DFT-r2SCAN run on Ba4ZrTi3O12 (I4mm, no. 107) finished: 2p orbital population per O atom (occupied states) = 5.1, O 2p-band center vs. VBM (occupied states) = -2.05 eV
DFT-r2SCAN run on ZnGa2Se2S2 (P1) finished: E above hull = 5 meV per atom, cohesive energy = 3.41 eV atom⁻¹, D_calc = 4.49 g/cc
r²SCAN+U run on K2MnV4O12 (P21/c, no. 14) finished: absolute difference between majority- and minority-spin VBM energies = 1.62 eV, energy separation between the spin-up and spin-down conduction band minima = 0.13 eV
DFT-r2SCAN run on Ca2Rh2GaSn3 (Cm, no. 8) finished: electronic density of states N(E_F) with SO coupling = 0.40 per eV per atom